Simulation summary

When the (310) surface of Sr3Be2ZnSi3 (space group Cmcm) is calculated with DFT-r2SCAN, the work function is 3.43 eV. When an AlTaSi(110) slab (space group Fdd2, #43) is calculated with DFT-r2SCAN, the work function is 4.44 eV. We ran DFT-r2SCAN on a Hg2Zr2Hf2C3(0001) slab (space group P-3m1, #164) and found that its work function is 4.10 eV. We ran DFT-r2SCAN on the (001) surface of Nb2SiBAs2 (space group P-4m2) and found that its work function is 5.27 eV. We ran DFT-r2SCAN on a W2B(001) slab (space group I4/mcm, #140) and found that its work function is 5.02 eV. We ran DFT-r2SCAN on the (10-10) surface of ScZr2TaSnC3 (space group P63mc) and found that its work function is 3.47 eV. When an In2PtPd(02-21) slab (space group P-3m1, #164) is calculated with DFT-r2SCAN, the work function is 4.16 eV. When an Au2Ir4Sc3Lu2K(001) slab (space group P4/mmm, #123) is calculated with DFT-r2SCAN, the work function is 2.38 eV. We ran DFT-r2SCAN on the (01-18) surface of Zr2Cu2As3 (space group R-3m) and found that its work function is 4.24 eV. We ran r²SCAN+rVV10 on a GaIn2Rh(100) slab (space group P4_2/mnm, #136) and found that its work function is 4.10 eV. When the (105) surface of LaRh2Si2 (space group I4/mmm) is calculated with DFT-r2SCAN, the work function is 3.34 eV. We ran DFT-r2SCAN on the (10-12) surface of Hf3GeN2 (space group P63/mmc) and found that its work function is 3.67 eV.